Simulation summary

Task: estimate the LDA result for ZrHf3N2S2 in P3m1.
Answer: average DOS within approximately ±0.2 eV of the Fermi level 0.395 states/eV per atom